Q: What does HSE06 on r2SCAN geometries give for interstitial Na at the ⟨a+c⟩ mixed TD in ZnO (#186) (Burgers vector b = 1/3⟨11-23⟩, ξ ∥ [0001], glide plane (1-100), most stable core structure found, defect spacing of 10.4 Å along the dislocation line) (remark: not checked against measurements)?
A: The ground-state charge of the core-segregated defect with EF at the middle of the band gap is 1 e and the thermodynamically stable defect charge state in bulk, midgap Fermi level is 1 e.

Q: What does r2SCAN give for a zinc monovacancy next to tellurium-site phosphorus in ZnTe (global-minimum configuration found for each charge state) (remark: the pair may not be bound; not checked against measurements)?
A: The min eig(Pij), elastic dipole tensor, q = -2, EF − E_VBM = 0 (positive for expansion) is -8.7 eV, the intermediate principal double-force moment of the defect (elastic dipole, positive = expansive), charge -2, Fermi level at the top of the valence band is -8.1 eV and the largest principal value of the elastic dipole tensor in charge state -2 with the Fermi level at the VBM (positive for lattice expansion) is -8.1 eV.

Q: What does HSE06 give for a hydrogen interstitial defect next to zirconium-site lanthanum in ZrSiO4 (#141) (charge +1, spin 1/2, about C1 symmetry, nucleus: Si with 4 O at 1.61 to 1.67 Å, 2.99 Å from the atom with the most spin) (remark: this charge is never the stable one)?
A: The Voronoi atomic spin population ρ is -0.005 electrons, the s-projected spin magnetization within the atom's PAW sphere is -0.002 electrons and the site-projected net spin of p character (PAW sphere) is -0.004 electrons.

Q: What does r2SCAN give for P-doped Si3Ge (P-4m2, 1.04% of Si sites substituted, 3.8×10²⁰ cm⁻³) (ordered alloy, periodic array of neutral dopants, site beside 4 Si, at the undoped r2SCAN lattice, site symmetry -42m) (remark: not checked against measurements; another form is close in energy, and other methods may prefer it; rough, as the carriers share unlike valleys)?
A: The mean stress-free linear lattice strain is -0.068 %, the lattice strain parallel to c on releasing the cell constraint is -0.002 %, the lattice strain perpendicular to the c axis upon cell relaxation is -0.100 %, the ratio of linear lattice strain to dopant concentration, ε/N is -1.79 Å3 and the calculated change in Eg due only to the lattice strain from the dopants is -0.010 eV.

Task: estimate the r2SCAN+rVV10//rev-vdW-DF2 result for the splitting of adsorbed C2H6 into adsorbed C2H5 and one hydrogen adatom on the silicon-terminated (210) face of HfSi (axis lengths b < c < a) (remark: not checked against measurements).
Answer: ΔrE for separately adsorbed species 0.66 eV

Q: What does harmonic transition-state theory on r2SCAN+rVV10//rev-vdW-DF2 give for Hf(N(CH3)2)2(C5H5)* → Hf(N(CH3)2)(C5H5)* + N(CH3)2* on HfN(100) (Hf/N termination) (remark: the same calculation in rev-vdW-DF2 missed its lab check on barriers)?
A: The log10 k_fwd (s⁻¹) at 200 °C is 4.6, the log10 k_fwd (s⁻¹) at 300 °C is 6.2, the log10 k_fwd (s⁻¹) at 400 °C is 7.3 and the log10 of the reverse rate coefficient in s⁻¹ per surface site at 300 °C, for unit coverages of the reacting species is 3.2.

Task: estimate the ωB97M-V//r2SCAN+rVV10 result for CO adsorbed on GaN(0001), with three Cl for every four top Ga atoms (coverage 0.95 per nm², intact) (remark: not checked against measurements; distant slab atoms move, so it may depend on the cell's size; the slab has an unscreened polarization field).
Answer: E_slab+ads − E_slab − E_ads,free -0.15 eV

Task: estimate the HSE06 on r2SCAN geometries result for a Ga atom (bonded to 4 O; 2.38 Å from the defect) at an O vacancy (charge +2; the missing O was bonded to 3 Ga; nearest metals Ga at 1.8 Å, Ga at 2.3 Å, Ga at 2.4 Å, Ga at 2.5 Å and In at 3.5 Å) in amorphous In-Ga-O with In:Ga = 1:5 (remark: such values missed their lab check; a learned potential made the glass).
Answer: nuclear quadrupole coupling constant C_Q of ⁷¹Ga -17.6 MHz

Task: estimate the r2SCAN + a Boltzmann size-effect model result for Ca2Pt2Cd (#71) (single-crystalline, specularity parameter p = 0, average over crystal orientations) (remark: not checked against measurements; its bulk resistivity comes from a calculation that missed its lab check).
Answer: 295 K resistivity of a square nanowire, 5 nm × 5 nm cross-section 43.1 uOhm cm, 295 K resistivity of a square nanowire, 10 nm × 10 nm cross-section 26.9 uOhm cm, 295 K resistivity of a square nanowire, 20 nm × 20 nm cross-section 18.7 uOhm cm and 295 K resistivity of a square nanowire, 50 nm × 50 nm cross-section 13.9 uOhm cm

Q: What does optB88-vdW//rev-vdW-DF2 give for Br atom transfer from adsorbed SiH2Br to the Si-terminated Mo5Si3(110) surface, leaving SiH2* (remark: not checked against measurements)?
A: The ΔrE for separately adsorbed species is -0.29 eV.

Q: What does HSE06 give for O_i in the interfacial region of SiO2 on Si(111) (0.7 Å deep on the Si side of interface 1, 2 Si bonds for q = 0, 2 Si bonds for q = -2, EF = E_VBM(Si), μ from O2 molecules) (remark: one site in one model; its rebonding leaves an atom further out short of a bond; not checked against measurements)?
A: The defect formation energy in charge state -1 is 0.13 eV and the defect formation energy in charge state -2 is 1.47 eV.

Q: What does r2SCAN+rVV10//rev-vdW-DF2 give for the reaction Ni(tmeda)Cl2(g) + 1/2 N2H4(g) → Ni(s) + tmeda(g) + 1/2 N2(g) + 2 HCl(g) (tmeda: tetramethylethylenediamine) (remark: this method missed its lab check, putting depositions too far uphill)?
A: The reaction energy (electronic) is 1.38 eV, the Gibbs reaction energy at 200 °C, all gases at 1 bar each is -0.45 eV, the Gibbs reaction energy at 300 °C, all gases at 1 bar each is -0.76 eV and the Gibbs reaction energy at 400 °C, all gases at 1 bar each is -1.07 eV.

Task: estimate the r2SCAN+rVV10 result for the band of the umbrella of SiH3 bonded to O (mixed with the antisymmetric deformation of SiH3 bonded to O; one mode per cell) at the reacting site after the step O-H* + SiH3(NiPr2) → O-SiH3* + HNiPr2 on a-InGaZnO4 surface at a coverage of 6.9 OH/nm² (in-plane cell area of 1.2 nm²) (remark: such values missed their lab check in r2SCAN+rVV10; one small patch, and a learned potential made the glass; the product may have lower forms).
Answer: ν̃_harm 978 cm^-1

Task: estimate the PBEsol result for the clean RuAl(110) surface with an adsorbed Nb_4 cluster (unreacted on the surface) (remark: the same calculation in r2SCAN+rVV10 missed its lab check).
Answer: energy of the heaped or upright form relative to the flat-lying form 2.14 eV

Task: estimate the ωB97M-V/SMD//B3LYP-D4 result for the third transition state in the aqueous cleavage of the B-N bond of B(NH2)2-NHB(NH2)2 (a cluster model of boron nitride) by water (3 further explicit waters, in pure water, associative path; at this point: H transfer).
Answer: WBI of the B–N bond to the leaving group 0.61, IAO charge on the central B atom 0.80 e and charge of the departing N atom in the intrinsic atomic orbital basis -0.71 e

Q: What does RPBE give for a single Mo adatom at an A step (with a square microfacet) of Pt(111) (remark: the adatom is metastable, as it's lower once it enters or rearranges the surface; functionals disagree on its spin)?
A: The adsorption energy difference between the foot of the step and the terrace (step minus terrace, negative if the step is favored) is -1.195 eV.

Task: estimate the r2SCAN-D4//ωB97X-D3(BJ) result for an intermediate in the gas-phase ligand metathesis HfI4 + TiCl4 → HfClI3 + TiCl3I (singlet state, after bond formation but before bond cleavage) (remark: not checked against measurements).
Answer: H − H(separated reactants) at 298 K 6.8 kJ mol⁻¹

Q: What does r2SCAN ΔSCF on r2SCAN+rVV10 geometries give for a C atom (bonded to 2 H, C and Al, and to Hf of the surface) of intact adsorbed AlEt3 on amorphous HfO2 surface with F at an areal density of 6.7 atoms/nm² (at a coverage of 0.84/nm²) (remark: not checked against measurements; one small patch, and a learned potential made the glass; the surface is metastable, as it has a lower form)?
A: The C 1s binding energy shift relative to C bonded to 2 H, C and Al in gas-phase triethylaluminum is -0.18 eV, the C 1s initial-state shift vs. C bonded to 2 H, C and Al in gas-phase AlEt3 is 1.18 eV and the final-state (screening) contribution to the C 1s core-level shift relative to C bonded to 2 H, C and Al in gaseous AlEt3 is -1.36 eV.

Q: What does TASK on r2SCAN geometries give for Zn2SnO4 (P4122) with 12.5% of the Zn sites occupied by W (3.1×10²¹ cm⁻³) (neutral dopant in a periodic supercell, site coordinated by 6 O, undoped r2SCAN lattice parameters, site symmetry 2, without SOC) (remark: not checked against measurements; one dopant per cell can't show mixed charge states)?
A: The number of conduction electrons per impurity atom is 1.

Q: What does r2SCAN give for arsenic-site selenium in ordered In0.25Al0.75As (#215) (alloy with ordered site occupancies)?
A: The Bader charge on Se for defect charge state q = +1 is -1.42 e.

Q: What does r2SCAN+rVV10 give for the nonpolar orthorhombic Pbcn polymorph of ZrO2 in which Sc occupies 6.25% of the metal positions and Cl occupies 3.12% of the anion positions (zero pressure, one Zr30Sc2O62Cl2 SQS) (remark: not checked against measurements)?
A: The energy difference from the polar Pca2_1 phase, E − E(Pca2_1) is 73.0 meV per formula unit.

Task: estimate the RPBE on r2SCAN geometries result for the recoil ejection of Au from the surface of pristine Au(100) (0 K, 1.35 nm² cell, outermost Au kicked outward along the normal, 8 Au-Au bonds to the surface) (remark: the same calculation in r2SCAN missed its lab check on differences between elements' cohesive energies).
Answer: frozen-geometry removal energy E_rem of neutral Au 2.74 eV

Q: What does rev-vdW-DF2//r2SCAN+rVV10 give for the removal of one surface atom as SiCl2(g) on initially clean Si(111)-(2×2) adatom–rest-atom surface after adsorption of 15.6 Cl atoms per nm² (surface area of 1.53 nm² per cell) (remark: not checked against measurements; a rebuilt layer, which a real surface needn't reach; an upper bound)?
A: The energy required for removal at the least strongly held site found, any ligands being taken from the surface is 1.35 eV.

Q: What does rev-vdW-DF2 give for the band of the O-H stretch of weakly hydrogen-bonded OH bonded to Si (one mode per cell) at the reacting site before the step O-HfCl3* + H2 → O-HfHCl2* + HCl (earlier: HfCl4 binds at O-H and loses Cl as HCl) on OH-terminated α-cristobalite SiO2(101) with 4.9 single Si-OH groups per nm² (in-plane cell area of 1.6 nm²)?
A: The average bond length for the stretching mode is 0.974 angstrom.